Relaxed structures from a DFT study of C on Si's site near the interface of SiO2 on the polar faces of 4H-SiC (model 3)

They can include metastable forms and reference structures, such as a clean host or a free molecule. Learned potentials proposed many of the starting structures, and made any amorphous part.

A periodic cell (C92H8O62Si118, charge -1, net moment 1 μB), relaxed in r2SCAN:
280
Lattice="11.0972 0 0 -0.4268 11.089 0 -0.2774 0.1456 26.3739" pbc="T T T"
C 3.241 7.498 0.525
C 4.103 4.508 0.572
C 5.483 9.656 0.64
C 0.017 0.065 0.732
C 8.009 0.8 0.653
C 5.009 1.539 0.679
C 1.938 2.197 0.737
C 10.108 3.024 0.715
C 7.119 3.777 0.661
C 1.129 5.231 0.723
C 6.29 6.719 0.732
C 9.276 5.979 0.777
C 0.307 8.185 0.772
C 8.487 8.995 0.799
C 2.394 10.423 0.821
Si 3.695 2.766 1.217
Si 2.843 5.755 1.23
Si 9.75 1.275 1.262
Si 6.717 2.041 1.295
Si 0.704 3.509 1.324
Si 8.83 4.255 1.312
Si 5.829 4.993 1.285
Si 8.006 7.216 1.326
Si 4.982 7.951 1.261
Si 2.008 8.667 1.345
Si 7.149 10.194 1.348
Si 4.168 10.897 1.262
Si -0.127 6.468 1.355
Si 10.206 9.458 1.392
Si 1.604 0.556 1.605
C 3.703 2.775 3.146
C 2.864 5.744 3.15
C 9.709 1.288 3.185
C 6.707 2.035 3.182
C 0.727 3.51 3.215
C 8.835 4.249 3.203
C 5.838 4.992 3.174
C -0.117 6.47 3.236
C 7.995 7.228 3.211
C 4.985 7.952 3.166
C 2.02 8.675 3.236
C 7.142 10.174 3.219
C 4.149 10.9 3.178
C 10.156 9.437 3.267
C 1.595 0.555 3.393
Si 6.28 0.311 3.835
Si 8.419 2.521 3.829
Si 5.417 3.269 3.809
Si 2.439 4.015 3.815
Si 7.555 5.486 3.827
Si 4.562 6.227 3.815
Si 6.7 8.442 3.831
Si 3.723 9.179 3.844
Si 3.325 1.061 3.873
Si 0.292 1.804 3.897
Si 10.545 4.748 3.854
Si 1.592 6.955 3.858
Si 9.705 7.706 3.869
Si 0.75 9.896 3.93
Si 8.858 10.664 3.86
C 6.281 0.308 5.726
C 8.418 2.523 5.724
C 5.423 3.268 5.707
C 2.443 4.013 5.721
C 10.553 4.75 5.745
C 7.558 5.486 5.722
C 4.568 6.227 5.714
C 6.702 8.438 5.725
C 3.722 9.184 5.74
C 8.851 10.659 5.75
C 3.312 1.059 5.758
C 0.303 1.799 5.774
C 1.594 6.96 5.752
C 9.701 7.704 5.757
C 0.746 9.912 5.801
Si 6.704 2.036 6.349
Si 5.847 4.995 6.349
Si 1.595 0.564 6.401
Si 9.696 1.297 6.381
Si 3.724 2.788 6.369
Si 0.739 3.525 6.386
Si 8.844 4.254 6.358
Si 2.871 5.731 6.376
Si -0.113 6.475 6.388
Si 7.988 7.209 6.366
Si 4.996 7.946 6.367
Si 2.025 8.68 6.405
Si 10.129 9.426 6.403
Si 7.136 10.161 6.36
Si 4.154 10.905 6.377
C 6.702 2.035 8.228
C 8.853 4.26 8.235
C 5.845 4.995 8.233
C 7.997 7.212 8.246
C 7.137 10.154 8.239
C 1.592 0.566 8.29
C 9.701 1.295 8.252
C 3.716 2.787 8.25
C 0.743 3.525 8.274
C 2.868 5.733 8.267
C -0.106 6.484 8.276
C 4.993 7.942 8.253
C 2.02 8.684 8.292
C 10.134 9.431 8.285
C 4.144 10.902 8.256
Si 10.974 0.07 8.927
Si 7.992 0.795 8.858
Si 4.985 1.547 8.876
Si 2.023 2.295 8.926
Si 10.126 3.02 8.89
Si 7.141 3.77 8.852
Si 4.14 4.502 8.909
Si 1.165 5.25 8.924
Si 9.283 5.987 8.895
Si 6.29 6.719 8.879
Si 3.29 7.448 8.93
Si 0.314 8.205 8.947
Si 8.429 8.933 8.906
Si 5.428 9.667 8.882
Si 2.441 10.411 8.921
C 7.986 0.786 10.72
C 7.147 3.772 10.715
C 10.969 0.079 10.828
C 4.973 1.543 10.755
C 2.026 2.301 10.83
C 10.125 3.014 10.77
C 4.135 4.503 10.807
C 1.161 5.254 10.823
C 9.302 5.991 10.776
C 6.299 6.721 10.751
C 3.28 7.443 10.839
C 8.442 8.931 10.791
C 5.424 9.659 10.762
C 2.436 10.413 10.816
C 0.321 8.219 10.865
Si 6.705 2.034 11.286
Si 1.586 0.571 11.445
Si 9.65 1.306 11.43
Si 0.719 3.53 11.432
Si 8.854 4.266 11.378
Si 5.872 4.996 11.369
Si 8.011 7.189 11.431
Si 5.01 7.925 11.4
Si 7.143 10.153 11.37
Si 4.154 10.898 11.399
Si 3.742 2.788 11.489
Si 2.853 5.714 11.503
Si -0.106 6.49 11.485
Si 2.031 8.702 11.511
Si 10.128 9.45 11.502
C 6.697 2.002 13.08
C 8.884 4.269 13.209
C 5.852 4.988 13.187
C 7.126 10.132 13.234
C 1.586 0.599 13.327
C 9.601 1.305 13.339
C 0.695 3.535 13.312
C 8.024 7.173 13.286
C 5.015 7.893 13.27
C 4.172 10.887 13.282
C -0.079 6.508 13.405
C 3.768 2.78 13.461
C 2.841 5.696 13.471
C 2.065 8.73 13.463
C 10.142 9.474 13.454
Si 6.312 0.342 13.759
Si 0.214 1.809 13.846
Si 6.747 8.368 13.805
Si 3.339 1.025 13.929
Si 8.247 2.648 13.905
Si 5.645 3.284 13.939
Si 10.497 4.783 13.923
Si 4.624 6.146 13.881
Si 9.67 7.703 13.99
Si 3.85 9.165 13.984
Si 8.769 10.67 13.965
Si 2.375 3.921 14.062
Si 7.525 5.296 14.07
Si 1.623 7.012 14.098
Si 0.772 10.004 14.06
C 7.108 3.566 15.163
O 6.423 0.495 15.384
O 6.724 8.293 15.435
O 0.064 1.883 15.463
O 4.777 5.967 15.503
H 9.635 7.678 15.474
O 3.382 0.809 15.557
O 10.302 4.89 15.577
O 4.227 9.121 15.624
O 8.467 10.664 15.604
O 2.038 3.639 15.706
O 0.935 10.251 15.714
O 1.719 7.214 15.768
H 7.137 3.626 16.243
Si 7.122 11.077 16.422
Si 0.985 2.654 16.536
Si 5.585 8.741 16.483
Si 2.332 0.152 16.596
Si 4.736 6.066 17.094
Si 10.56 4.92 17.163
Si 1.868 6.804 17.338
O 6.327 9.941 17.289
O 7.951 1.164 17.435
O 1.672 1.443 17.352
O -0.021 3.429 17.549
O 5.32 7.523 17.516
O 3.222 6 17.602
O 0.681 5.825 17.657
O 5.474 4.82 17.789
O 2.606 10.45 17.809
O 9.427 5.623 18.104
O 1.838 7.861 18.61
Si 7.629 1.625 18.918
O 7.069 3.135 18.945
Si 5.778 4.071 19.181
Si 2.574 10.379 19.419
Si 9.859 6.407 19.496
O -0.302 7.798 19.48
O 6.549 0.656 19.662
O 4.533 3.133 19.67
C 1.043 8.166 19.71
O 9.016 1.569 19.757
O 3.916 9.562 19.836
O 1.193 9.555 19.91
O 3.054 0.811 20.061
O 8.41 6.837 20.092
O 6.196 5.218 20.249
O 10.578 5.266 20.413
O 6.003 7.853 20.447
Si 3.848 2.087 20.731
Si 6.945 6.57 20.732
O 1.444 7.516 20.9
Si 4.863 8.881 20.958
Si 6.302 0.561 21.27
Si 9.053 1.712 21.357
O 5.013 1.446 21.661
O 2.918 2.974 21.714
O 9.398 3.236 21.733
O 5.637 10.107 21.709
Si 10.402 4.498 21.82
O 3.882 8.044 21.927
O 10.133 0.712 22.012
O 7.606 1.245 21.956
O 2.762 5.643 22.017
Si 2.496 7.243 22.126
O 7.184 6.362 22.33
O 0.703 4.042 22.46
Si 2.308 4.193 22.581
O 9.712 5.539 22.829
O 8.719 9.666 23.239
Si 8.303 5.995 23.425
Si 9.487 11.083 23.434
O 2.035 7.618 23.69
O -0.143 11.025 24.106
O 2.739 4.153 24.16
O 8.681 7.299 24.286
Si 8.05 8.754 24.4
O 9.019 0.856 24.459
O 7.794 4.92 24.494
O 6.444 8.618 24.5
O 7.12 2.442 24.648
O 5.297 4.177 24.584
O 3.953 9.121 24.619
O 5.956 11.107 24.636
O 4.038 6.408 24.703
Si 3.135 7.745 24.948
Si 3.912 4.828 25.075
Si 7.577 1.005 25.176
Si 6.764 3.897 25.184
Si 5.37 9.679 25.158
Si 0.804 0.404 25.552
O 1.342 1.979 25.688
O 8.523 9.452 25.773
O 1.73 10.561 25.768
H 4.742 1.669 25.954
H 9.865 3.196 25.99
H 0.787 5.367 25.998
H 6.037 6.858 26.011
H 0.021 8.34 26.048
H 9.036 6.136 26.063

A periodic cell (C92H8O62Si118), relaxed in r2SCAN:
280
Lattice="11.0972 0 0 -0.4268 11.089 0 -0.2774 0.1456 26.3739" pbc="T T T"
C 4.112 4.517 0.6
C 3.266 7.505 0.617
C 0.025 0.063 0.735
C 8.017 0.798 0.654
C 5.015 1.535 0.684
C 1.946 2.196 0.735
C 10.115 3.024 0.712
C 7.114 3.766 0.683
C 1.143 5.236 0.735
C 5.498 9.651 0.664
C 9.286 5.979 0.788
C 6.299 6.717 0.753
C 0.323 8.185 0.785
C 8.498 8.99 0.809
C 2.401 10.422 0.834
Si 3.702 2.765 1.218
Si 9.758 1.274 1.256
Si 6.722 2.031 1.303
Si 0.713 3.51 1.319
Si 8.834 4.251 1.31
Si 5.836 4.99 1.301
Si 2.852 5.751 1.268
Si 8.017 7.213 1.336
Si 5.007 7.954 1.306
Si 4.176 10.894 1.268
Si -0.117 6.468 1.36
Si 2.012 8.675 1.381
Si 10.216 9.457 1.394
Si 7.163 10.194 1.354
Si 1.611 0.558 1.607
C 3.71 2.771 3.15
C 9.716 1.286 3.184
C 6.714 2.028 3.19
C 0.735 3.509 3.213
C 8.843 4.245 3.204
C 5.847 4.99 3.188
C 2.872 5.741 3.174
C -0.109 6.47 3.242
C 8.004 7.226 3.22
C 5 7.952 3.196
C 7.153 10.172 3.227
C 4.157 10.897 3.185
C 2.026 8.678 3.26
C 10.164 9.436 3.271
C 1.601 0.554 3.396
Si 6.289 0.306 3.838
Si 8.427 2.518 3.824
Si 5.424 3.264 3.808
Si 2.446 4.009 3.816
Si 10.553 4.745 3.847
Si 7.565 5.484 3.827
Si 4.573 6.225 3.825
Si 6.714 8.443 3.84
Si 3.332 1.058 3.871
Si 0.298 1.803 3.891
Si 1.598 6.954 3.865
Si 9.714 7.707 3.868
Si 3.732 9.18 3.853
Si 0.753 9.899 3.936
Si 8.867 10.664 3.859
C 6.289 0.303 5.731
C 8.425 2.52 5.723
C 5.431 3.264 5.708
C 2.451 4.008 5.72
C 10.561 4.748 5.741
C 7.568 5.484 5.722
C 4.577 6.226 5.72
C 6.712 8.438 5.732
C 3.729 9.183 5.746
C 3.318 1.054 5.757
C 0.308 1.797 5.771
C 1.601 6.96 5.755
C 9.709 7.705 5.757
C 0.749 9.912 5.807
C 8.857 10.658 5.752
Si 6.713 2.031 6.34
Si 8.853 4.251 6.345
Si 5.857 4.992 6.338
Si 1.599 0.564 6.393
Si 9.701 1.294 6.373
Si 3.73 2.781 6.357
Si 0.746 3.522 6.373
Si 2.877 5.729 6.364
Si -0.107 6.474 6.376
Si 7.997 7.209 6.357
Si 5.005 7.946 6.361
Si 2.03 8.68 6.399
Si 10.131 9.426 6.401
Si 7.145 10.158 6.361
Si 4.16 10.904 6.373
C 9.705 1.29 8.249
C 6.711 2.027 8.224
C 3.724 2.779 8.239
C 8.862 4.255 8.226
C 5.856 4.992 8.224
C 8.003 7.211 8.239
C 5.001 7.943 8.247
C 7.145 10.15 8.248
C 1.594 0.565 8.287
C 0.75 3.521 8.261
C 2.874 5.732 8.252
C -0.102 6.484 8.264
C 2.025 8.687 8.286
C 10.133 9.43 8.29
C 4.151 10.901 8.255
Si 7.149 3.76 8.829
Si 10.978 0.069 8.921
Si 7.998 0.791 8.856
Si 4.994 1.545 8.865
Si 2.03 2.293 8.91
Si 10.136 3.013 8.868
Si 4.146 4.494 8.872
Si 1.169 5.247 8.895
Si 9.287 5.985 8.868
Si 6.297 6.72 8.856
Si 3.296 7.449 8.906
Si 0.318 8.207 8.929
Si 8.431 8.924 8.908
Si 5.433 9.667 8.875
Si 2.446 10.415 8.908
C 7.992 0.778 10.729
C 4.985 1.543 10.75
C 10.137 3.003 10.749
C 7.157 3.761 10.694
C 6.305 6.723 10.733
C 10.971 0.077 10.831
C 2.033 2.303 10.82
C 4.141 4.492 10.761
C 1.164 5.253 10.789
C 9.303 5.989 10.751
C 3.287 7.446 10.812
C 0.323 8.222 10.845
C 8.44 8.914 10.819
C 5.428 9.661 10.76
C 2.44 10.424 10.803
Si 6.712 2.029 11.283
Si 8.874 4.256 11.315
Si 5.867 4.991 11.293
Si 1.59 0.578 11.439
Si 9.656 1.302 11.424
Si 0.727 3.533 11.403
Si 2.867 5.707 11.437
Si -0.102 6.489 11.433
Si 8.011 7.167 11.421
Si 5.01 7.929 11.376
Si 7.14 10.146 11.378
Si 4.157 10.902 11.39
Si 3.751 2.786 11.461
Si 2.036 8.714 11.472
Si 10.134 9.448 11.495
C 6.706 2.007 13.094
C 8.904 4.269 13.146
C 5.852 4.993 13.107
C 5.014 7.893 13.249
C 1.583 0.616 13.327
C 0.697 3.548 13.283
C -0.078 6.507 13.34
C 8.019 7.121 13.346
C 7.124 10.119 13.252
C 4.174 10.894 13.277
C 9.6 1.312 13.353
C 3.783 2.788 13.447
C 2.865 5.683 13.37
C 2.063 8.743 13.407
C 10.135 9.474 13.448
Si 6.309 0.341 13.771
Si 4.623 6.146 13.831
Si 6.729 8.358 13.827
Si 3.342 1.031 13.932
Si 0.216 1.834 13.853
Si 8.272 2.665 13.865
Si 5.637 3.313 13.886
Si 10.51 4.797 13.898
Si 7.524 5.279 13.878
Si 1.644 6.992 13.94
Si 2.385 3.939 14.012
Si 9.707 7.702 13.989
Si 3.839 9.168 13.958
Si 0.773 10.012 14.047
Si 8.763 10.668 13.986
C 7.15 3.743 15.108
O 6.433 0.543 15.389
O 4.84 5.928 15.439
O 0.026 2.003 15.46
O 10.248 4.963 15.549
H 9.707 7.678 15.471
O 6.694 8.226 15.451
O 3.381 0.814 15.556
O 2.057 3.696 15.648
O 1.796 7.091 15.558
O 4.209 9.124 15.595
O 8.445 10.656 15.619
O 0.912 10.281 15.694
H 7.149 3.731 16.193
Si 7.098 11.078 16.446
Si 1.006 2.745 16.514
Si 5.54 8.709 16.478
Si 2.289 0.208 16.59
Si 4.722 5.986 17.042
Si 10.577 5.045 17.134
Si 1.964 6.756 17.11
O 1.648 1.512 17.303
O 6.292 9.913 17.264
O 3.178 5.756 17.431
O 7.918 1.165 17.454
O 0.086 3.601 17.534
O 5.195 7.487 17.483
O 0.59 6.112 17.571
O 5.564 4.837 17.757
O 2.492 10.519 17.833
O 2.192 8.027 18.03
O 9.391 5.61 18.121
Si 7.58 1.627 18.948
Si 2.488 9.344 18.877
O 7.051 3.149 18.98
Si 5.724 4.061 19.179
O 6.503 0.638 19.646
O 4.445 3.213 19.588
Si 9.646 6.219 19.607
O 3.886 9.217 19.628
O -0.425 7.645 19.677
O 8.974 1.563 19.778
O 1.174 9.175 19.98
O 2.986 0.962 20.246
O 8.246 6.773 20.156
O 6.073 5.212 20.273
C 0.533 8.135 20.382
O 10.425 5.106 20.464
Si 3.789 2.178 20.747
O 5.831 7.792 20.769
Si 6.792 6.504 20.873
Si 4.643 8.867 21.01
Si 6.169 0.615 21.25
Si 8.995 1.605 21.386
O 0.8 7.638 21.54
O 5.122 1.741 21.653
O 5.294 10.189 21.659
O 3.079 3.263 21.779
O 9.3 3.123 21.858
Si 10.332 4.353 21.912
O 3.464 8.217 21.933
O 10.129 0.635 21.999
O 7.585 1.038 21.96
O 2.45 5.801 22.156
O 7.137 6.215 22.426
O 0.657 3.923 22.501
Si 2.234 7.349 22.461
Si 2.241 4.252 22.659
O 9.702 5.471 22.879
O 8.73 9.628 23.254
Si 9.486 11.055 23.443
Si 8.3 5.929 23.493
O 1.893 7.697 24.013
O -0.146 11 24.119
O 2.668 4.245 24.243
O 8.68 7.27 24.289
Si 8.052 8.726 24.414
O 9.014 0.849 24.451
O 6.444 8.597 24.512
O 5.286 4.224 24.606
O 7.829 4.877 24.591
O 5.963 11.085 24.646
O 7.072 2.424 24.655
O 4.01 6.451 24.734
O 3.954 9.117 24.672
Si 3.899 4.864 25.11
Si 3.14 7.777 25.116
Si 7.572 0.997 25.171
Si 6.738 3.877 25.211
Si 5.384 9.668 25.182
Si 0.815 0.393 25.553
O 1.356 1.967 25.69
O 8.531 9.429 25.781
O 1.736 10.545 25.782
H 4.747 1.661 25.959
H 9.87 3.196 25.988
H 0.818 5.378 26.01
H 6.037 6.864 26.031
H 9.049 6.141 26.075
H 0.053 8.344 26.061

A periodic cell (C92H8O62Si118, charge -2), relaxed in r2SCAN:
280
Lattice="11.0972 0 0 -0.4268 11.089 0 -0.2774 0.1456 26.3739" pbc="T T T"
C 4.122 4.508 0.609
C 3.289 7.494 0.62
C 0.042 0.053 0.739
C 8.036 0.786 0.656
C 5.03 1.524 0.69
C 1.96 2.186 0.739
C 10.131 3.014 0.716
C 7.123 3.753 0.686
C 1.16 5.227 0.742
C 5.517 9.643 0.679
C 9.301 5.967 0.793
C 6.316 6.705 0.764
C 0.341 8.175 0.786
C 8.515 8.974 0.816
C 2.418 10.413 0.839
Si 3.718 2.76 1.215
Si 9.774 1.262 1.253
Si 6.74 2.019 1.299
Si 0.729 3.502 1.318
Si 8.843 4.24 1.302
Si 5.845 4.978 1.299
Si 2.872 5.748 1.266
Si 8.031 7.201 1.339
Si 5.019 7.942 1.304
Si 4.195 10.881 1.269
Si -0.099 6.459 1.357
Si 2.036 8.659 1.373
Si 10.234 9.446 1.39
Si 7.181 10.183 1.354
Si 1.626 0.546 1.605
C 9.734 1.276 3.188
C 6.731 2.016 3.194
C 3.727 2.76 3.155
C 0.752 3.499 3.218
C 8.859 4.235 3.205
C 5.863 4.979 3.194
C 2.889 5.731 3.182
C -0.091 6.46 3.245
C 8.022 7.215 3.227
C 5.02 7.941 3.203
C 7.174 10.162 3.233
C 4.175 10.887 3.192
C 2.044 8.669 3.263
C 10.183 9.426 3.274
C 1.619 0.545 3.4
Si 6.308 0.295 3.839
Si 8.444 2.507 3.824
Si 5.442 3.253 3.809
Si 2.464 4 3.817
Si 10.57 4.736 3.847
Si 7.582 5.473 3.828
Si 4.59 6.215 3.827
Si 6.732 8.432 3.843
Si 3.35 1.047 3.872
Si 0.316 1.793 3.892
Si 1.616 6.945 3.865
Si 9.732 7.697 3.869
Si 3.75 9.169 3.854
Si 0.773 9.888 3.936
Si 8.886 10.653 3.861
C 6.309 0.292 5.736
C 8.445 2.51 5.726
C 5.451 3.253 5.712
C 2.47 3.997 5.724
C 10.58 4.738 5.744
C 7.588 5.474 5.726
C 4.597 6.215 5.725
C 6.732 8.428 5.737
C 3.337 1.043 5.762
C 0.328 1.786 5.775
C 1.619 6.951 5.759
C 9.728 7.696 5.761
C 3.749 9.173 5.751
C 0.768 9.902 5.81
C 8.877 10.648 5.756
Si 6.733 2.02 6.345
Si 8.873 4.241 6.349
Si 5.877 4.981 6.341
Si 1.619 0.553 6.398
Si 9.721 1.284 6.377
Si 3.75 2.77 6.361
Si 0.766 3.512 6.376
Si 2.897 5.719 6.367
Si -0.088 6.465 6.38
Si 8.017 7.199 6.361
Si 5.024 7.936 6.365
Si 2.049 8.671 6.403
Si 10.151 9.416 6.405
Si 7.166 10.148 6.366
Si 4.18 10.893 6.378
C 6.732 2.017 8.228
C 3.744 2.768 8.241
C 8.882 4.245 8.229
C 5.878 4.982 8.226
C 8.023 7.202 8.243
C 1.614 0.555 8.291
C 9.726 1.28 8.254
C 0.771 3.51 8.263
C 2.895 5.722 8.254
C -0.083 6.475 8.267
C 5.022 7.933 8.251
C 2.045 8.678 8.289
C 10.154 9.421 8.294
C 7.167 10.14 8.253
C 4.172 10.891 8.259
Si 7.17 3.75 8.835
Si 11 0.059 8.931
Si 8.02 0.781 8.864
Si 5.015 1.534 8.871
Si 2.05 2.283 8.918
Si 10.156 3.003 8.875
Si 4.168 4.483 8.876
Si 1.189 5.237 8.898
Si 9.307 5.975 8.873
Si 6.318 6.71 8.863
Si 3.317 7.44 8.912
Si 0.339 8.197 8.937
Si 8.453 8.915 8.917
Si 5.454 9.657 8.883
Si 2.466 10.405 8.917
C 8.015 0.769 10.735
C 7.178 3.752 10.699
C 6.327 6.713 10.737
C -0.103 0.069 10.839
C 5.008 1.532 10.752
C 2.054 2.293 10.824
C 10.158 2.993 10.752
C 4.166 4.479 10.758
C 1.185 5.243 10.785
C 9.322 5.979 10.752
C 3.308 7.437 10.811
C 0.344 8.213 10.849
C 8.464 8.905 10.826
C 5.45 9.651 10.765
C 2.461 10.415 10.809
Si 6.734 2.02 11.293
Si 8.895 4.247 11.327
Si 5.888 4.982 11.304
Si 9.679 1.294 11.438
Si 0.748 3.525 11.411
Si 2.892 5.694 11.434
Si -0.083 6.477 11.438
Si 8.033 7.158 11.433
Si 5.03 7.917 11.387
Si 7.163 10.137 11.391
Si 4.179 10.893 11.401
Si 1.613 0.57 11.456
Si 3.775 2.775 11.471
Si 2.058 8.704 11.486
Si 10.159 9.44 11.513
C 6.729 1.998 13.1
C 5.874 4.986 13.115
C 8.926 4.26 13.152
C 1.608 0.609 13.34
C 0.719 3.542 13.281
C 2.892 5.665 13.339
C -0.061 6.495 13.329
C 5.036 7.881 13.252
C 7.147 10.11 13.259
C 4.196 10.886 13.28
C 9.625 1.304 13.361
C 3.808 2.776 13.444
C 8.041 7.113 13.351
C 2.086 8.73 13.414
C 10.163 9.468 13.463
Si 6.331 0.332 13.783
Si 4.636 6.134 13.847
Si 6.748 8.348 13.842
Si 0.242 1.832 13.87
Si 8.294 2.658 13.878
Si 5.66 3.304 13.897
Si 10.532 4.791 13.921
Si 7.547 5.269 13.891
Si 1.667 6.964 13.929
Si 3.366 1.022 13.957
Si 2.411 3.932 14.008
Si 9.735 7.691 13.998
Si 3.863 9.158 13.967
Si 8.786 10.662 14.002
Si 0.808 10.007 14.084
C 7.17 3.734 15.117
O 6.462 0.544 15.393
O 4.828 5.91 15.45
O 0.042 2.03 15.466
O 1.829 6.962 15.517
H 9.734 7.662 15.477
O 6.712 8.218 15.459
O 3.421 0.804 15.57
O 2.103 3.685 15.628
O 10.264 4.955 15.552
O 4.251 9.133 15.583
O 8.464 10.661 15.628
O 0.969 10.285 15.714
H 7.168 3.731 16.202
Si 1.042 2.763 16.523
Si 5.556 8.702 16.498
Si 7.118 11.082 16.47
Si 2.354 0.198 16.658
Si 4.706 5.981 17.069
Si 1.974 6.781 17.116
Si 10.587 5.078 17.164
O 1.683 1.528 17.289
O 6.314 9.91 17.265
O 7.926 1.176 17.466
O 0.152 3.643 17.528
O 3.168 5.749 17.46
O 0.574 6.187 17.536
O 5.219 7.474 17.479
O 2.337 8.175 17.718
O 5.568 4.842 17.768
O 2.565 10.582 17.917
O 9.388 5.567 18.124
Si 2.389 9.291 18.887
Si 7.557 1.637 18.964
O 7.013 3.148 18.98
Si 5.692 4.066 19.202
O 6.481 0.626 19.624
O 4.405 3.212 19.559
Si 9.658 6.251 19.63
O 3.811 9.139 19.65
O 8.939 1.59 19.804
O 10.563 7.564 19.813
O 1.034 9.219 19.767
O 8.149 6.683 20.07
C 0.839 7.858 20.241
O 5.989 5.177 20.338
O 2.72 1.21 20.357
O 10.278 4.987 20.466
Si 3.716 2.289 20.791
O 5.784 7.761 20.8
Si 6.761 6.484 20.862
Si 4.556 8.811 21.034
Si 6.113 0.582 21.224
Si 8.95 1.581 21.412
O 5.066 1.714 21.608
O 5.241 10.165 21.632
O 0.712 8.038 21.712
O 3.22 3.461 21.859
Si 10.312 4.296 21.916
O 10.093 0.597 21.984
O 7.529 1.001 21.956
O 9.262 3.062 21.97
O 3.467 8.197 22.058
O 2.271 5.889 22.223
O 7.169 6.212 22.419
Si 2.049 7.476 22.419
O 0.658 3.841 22.465
Si 2.196 4.346 22.664
O 9.729 5.388 22.958
O 8.732 9.6 23.269
Si 9.504 11.016 23.419
Si 8.32 5.91 23.482
O 1.876 7.709 24.081
O -0.134 10.995 24.118
O 2.607 4.298 24.281
O 8.698 7.238 24.314
Si 8.077 8.694 24.421
O 9.037 0.809 24.455
O 5.248 4.148 24.629
O 7.777 4.908 24.611
O 6.468 8.581 24.552
O 7.111 2.418 24.666
O 3.969 9.123 24.709
O 5.974 11.079 24.666
O 4.068 6.448 24.768
Si 3.882 4.863 25.097
Si 3.147 7.762 25.081
Si 7.599 0.982 25.159
Si 6.725 3.865 25.203
Si 5.402 9.655 25.187
Si 0.826 0.388 25.542
O 1.362 1.965 25.699
O 8.563 9.402 25.794
O 1.752 10.553 25.793
H 4.763 1.649 25.965
H 9.886 3.185 25.991
H 0.843 5.372 26.016
H 6.051 6.852 26.042
H 9.057 6.139 26.079
H 0.079 8.328 26.062
